Simulation summary

B3LYP-D4/C-PCM run on intermediate in the aqueous cleavage of the Si-Si bond of Si(OH)3-SiH3 (a cluster model of silicon) by acid hydrolysis with H3O⁺, 3 further explicit waters, etchant at 1 mol/L, associative path; at this point: adduct finished: r(Si–Si_leaving) = 2.345 angstrom
B3LYP-D4/C-PCM run on intermediate in the aqueous cleavage of the Si-Si bond of Si(OH)3-SiH3 (a cluster model of silicon) by F⁻, 1 further explicit water, etchant at 1 mol/L, associative path; at this point: adduct finished: r(Si–Si_leaving) = 2.356 angstrom, new Si–F bond length = 1.801 angstrom, angle θ between the newly formed bond and the bond to the leaving group (LG) = 85 degrees
B3LYP-D4/C-PCM run on first transition state in the aqueous oxidation of the Si-Si bond of Si(OH)-Si across the dimer of a nine-atom cage cut from Si(100) and capped with H (a cluster model of silicon) by H2O2, 3 further explicit waters, etchant at 1 mol/L, multistep oxidation; at this point: Si-O forms and H transfer finished: r(Si–Si_leaving) = 2.397 angstrom, magnitude of the imaginary vibrational frequency = 230 cm⁻¹, r(Si–O, forming) = 2.017 angstrom, angle between the forming bond and the leaving-group bond = 83 degrees
B3LYP-D4/C-PCM run on the second transition state in the aqueous oxidation of the Si-Si bond of SiH(OH)-Si on an edge of a ten-atom cage cut from silicon and capped with H, as on a (100) face (a cluster model of silicon) by HO2⁻, 3 further explicit waters, etchant at 1 mol/L, multistep oxidation; at this point: Si-O forms, Si-Si breaks, O-O breaks and H transfer finished: r(Si–Si_leaving) = 2.520 angstrom, magnitude of the imaginary vibrational frequency = 251 cm⁻¹
B3LYP-D4/C-PCM run on the second intermediate in the aqueous cleavage of the Si-Si bond of SiHF-Si on an edge of a ten-atom cage cut from silicon and capped with H, as on a (100) face (a cluster model of silicon) by water, 3 further explicit waters, in pure water, associative path; at this point: with the bond broken and a new group on the center finished: r(Si–Si_leaving) = 4.246 angstrom, new Si–O bond length = 1.645 angstrom, angle θ between the newly formed bond and the bond to the leaving group (LG) = 40 degrees
B3LYP-D4/C-PCM run on second transition state in the aqueous cleavage of the Si-Si bond of SiH3-SiH3 (a cluster model of silicon) by OH⁻, 3 further explicit waters, etchant at 1 mol/L, associative path; at this point: Si-Si breaks finished: r(Si–Si_leaving) = 2.697 angstrom, magnitude of the imaginary vibrational frequency = 110 cm⁻¹
B3LYP-D4/C-PCM run on first transition state in the aqueous cleavage of the Si-Si bond of Si(SiH3)2(OH)-SiH3 (a cluster model of silicon) by F⁻, 1 further explicit water, etchant at 1 mol/L, associative path; at this point: Si-F forms finished: r(Si–Si_leaving) = 2.349 angstrom, magnitude of the imaginary vibrational frequency = 103 cm⁻¹, r(Si–F, forming) = 2.119 angstrom, angle between the forming bond and the leaving-group bond = 81 degrees
B3LYP-D4/C-PCM run on third transition state in the aqueous cleavage of the Si-Si bond of SiH2(OH)-SiH2SiH3 (a cluster model of silicon) by HF2⁻, 3 further explicit waters, etchant at 1 mol/L, associative path; at this point: 2 H transfers finished: r(Si–Si_leaving) = 4.414 angstrom, magnitude of the imaginary vibrational frequency = 787 cm⁻¹
B3LYP-D4/C-PCM run on the second intermediate in the aqueous cleavage of the Si-Si bond of Si(OH)F-Si on an edge of a ten-atom cage cut from silicon and capped with H, as on a (100) face (a cluster model of silicon) by OH⁻, 3 further explicit waters, etchant at 1 mol/L, associative path; at this point: with the bond broken and a new group on the center finished: r(Si–Si_leaving) = 4.241 angstrom
B3LYP-D4/C-PCM run on the second transition state in the aqueous oxidation of the Si-Si bond of SiH2-SiH2 in the ring SiH2(SiH2)4 (a cluster model of amorphous silicon) by HO2⁻, 3 further explicit waters, etchant at 1 mol/L, multistep oxidation; at this point: Si-O forms, Si-Si breaks, O-O breaks and H transfer finished: r(Si–Si_leaving) = 2.466 angstrom, magnitude of the imaginary vibrational frequency = 488 cm⁻¹
B3LYP-D4/C-PCM run on first transition state in the aqueous cleavage of the Si-Si bond of Si(SiH3)(OH)2-SiH3 (a cluster model of silicon) by water (helped by NH3), 3 further explicit waters, etchant at 1 mol/L, associative path; at this point: Si-O forms and H transfer finished: r(Si–Si_leaving) = 2.354 angstrom, magnitude of the imaginary vibrational frequency = 752 cm⁻¹, r(Si–O, forming) = 2.114 angstrom, angle between the forming bond and the leaving-group bond = 85 degrees
B3LYP-D4/C-PCM run on second transition state in the aqueous cleavage of the Si-Si bond of SiH(OSiH3)(SiH3)-SiH3 (a cluster model of silicon's native oxide) by water, 3 further explicit waters, in pure water, associative path; at this point: H transfer finished: r(Si–Si_leaving) = 2.348 angstrom, magnitude of the imaginary vibrational frequency = 249 cm⁻¹
B3LYP-D4/C-PCM run on the second intermediate in the aqueous cleavage of the Si-Si bond of SiF-Si at a corner of a ten-atom cage cut from silicon and capped with H, as on a (111) face (a cluster model of silicon) by HF2⁻, 3 further explicit waters, etchant at 1 mol/L, associative path; at this point: with the bond broken and a new group on the center finished: r(Si–Si_leaving) = 3.774 angstrom
B3LYP-D4/C-PCM run on first intermediate in the aqueous cleavage of the Si-Si bond of Si(OSiH3)3-SiH3 (a cluster model of silicon under its native oxide) by OH⁻, 3 further explicit waters, etchant at 1 mol/L, associative path; at this point: adduct finished: r(Si–Si_leaving) = 2.350 angstrom